Calculated properties

When MgPd8 (I4/mmm) (temperature: 300) is calculated with Boltzmann equation in PET-MAD, on a structure that the potential relaxed and DFT didn't (remark: without scattering by electrons; metallic, and in good metals electrons carry most of the heat; the lattice part leaves out scattering by electrons, so may be too high), the average phonon thermal conductivity at 300 K from Boltzmann transport with an ML potential is 4.97 W/m-K, the largest eigenvalue of the κl tensor at 300 K (MLIP + BTE) is 5.53 W/m-K, the κL along the lowest-κ direction at 300 K (MLIP, BTE) is 4.70 W/m-K, the MLIP-based Boltzmann-transport lattice thermal conductivity anisotropy (highest/lowest direction) at 300 K is 1.18, the average isotopically pure lattice thermal conductivity at 300 K (BTE, machine-learning potential) is 5.05 W/m-K and the a-axis lattice thermal conductivity at 300 K (BTE, machine-learned potential) is 4.70 W/m-K. When Zr2V2C3 (C2/m) (temperature: 300) is calculated with Boltzmann equation in PET-MAD, on a structure that the potential relaxed and DFT didn't (remark: without scattering by electrons; metallic, and in good metals electrons carry most of the heat; the lattice part leaves out scattering by electrons, so may be too high), the average phonon thermal conductivity at 300 K from Boltzmann transport with an ML potential is 26.99 W/m-K, the largest eigenvalue of the κl tensor at 300 K (MLIP + BTE) is 36.52 W/m-K, the κL along the lowest-κ direction at 300 K (MLIP, BTE) is 20.97 W/m-K, the MLIP-based Boltzmann-transport lattice thermal conductivity anisotropy (highest/lowest direction) at 300 K is 1.74, the average isotopically pure lattice thermal conductivity at 300 K (BTE, machine-learning potential) is 30.76 W/m-K and the a-axis lattice thermal conductivity at 300 K (BTE, machine-learned potential) is 23.48 W/m-K.